We ran r2SCAN on CuScSeS [P3m1] and found that its computed electronic band gap is 0.95 eV.